Task: estimate the PBEsol result for NbCo₂B₂ (Cmc2₁).
Answer: volume 9.5 Å³ per atom

Q: What does HSE06 give for the Mo₃MnGa₂C₂(11-20) surface (P3m1) (4.5 Å thick film)?
A: The theoretical band gap is 0.00 eV.

Task: estimate the SevenNet-0 (machine-learned potential) result for the (110) surface of Ti3MoGa2 (P4/mmm) (9.0 Å film).
Answer: surface energy 1.54 J/m²

Q: What does TM give for a substitutional strontium dopant (Sr(Mo)) in bcc molybdenum (1.85% Sr doping)?
A: The density of states within about 0.4 eV of the Fermi level is 0.636 states/eV per atom.

Q: What does r2SCAN give for ScMo₂Al₄ (I4/mmm)?
A: The density of states within about 0.2 eV of the Fermi level is 0.458 states/eV per atom.

Q: What does v2-sregTM give for HfZrN₂ (Pmmn)?
A: The density of states within about 0.4 eV of the Fermi level is 0.254 states/eV per atom.

Q: What does r2SCAN-L give for niobium at the cobalt position (Nb(Co)) in B2 cobalt monosilicide (12.5% Nb doping) (remark: doubtful)?
A: The net spin moment of the cell is 4.097 μB and the largest spin moment on one atom is 0.761 μB.

Q: What does LAK give for a neutral hydrogen interstitial (Hᵢ) in TiNb₂WAl₁₂ (Cmm2) (48-atom host supercell, chemical potentials taken from the elemental phases) (remark: doubtful: it includes the strain energy of another functional's geometry)?
A: The formation energy is 0.70 eV.

Q: What does r2SCAN give for Nb₅Co₆Pt (Immm) (remark: doubtful: a missing or small moment may come from starting with too little spin, or none)?
A: The formation energy is -0.01 eV per atom.

Task: estimate the AM05 result for silicon at the gallium position (Si(Ga)) in Hf₄ZnGa (P4/mcc) (site fraction 1/4) (remark: doubtful: it includes the strain energy of another functional's geometry).
Answer: substitution energy -1.06 eV

Task: estimate the PBEsol result for Mg₂Zn₆S₂Te₅I (Cm) (far configuration) (remark: doubtful).
Answer: theoretical widest gap near the Fermi level 1.048 eV

Q: What does r2SCAN+SOC give for a neutral hydrogen interstitial (Hᵢ) in BaPd₂Al₅ (Immm) (32-atom host supercell, chemical potentials taken from the elemental phases) (remark: doubtful: it includes the strain energy of another functional's geometry)?
A: The formation energy is -0.38 eV.